Calculated properties

ThBC in P4122 by DFT (r2SCAN) => average atomic basin volume of thorium from Bader analysis 20.2 Å³, average atomic basin volume of boron from Bader analysis 9.6 Å³, average atomic basin volume of carbon from Bader analysis 15.7 Å³
LaMg8Pd4 in No. 139 by DFT (r2SCAN) => average atomic basin volume of lanthanum from Bader analysis 25.8 Å³, average atomic basin volume of magnesium from Bader analysis 9.3 Å³, average atomic basin volume of palladium from Bader analysis 38.0 Å³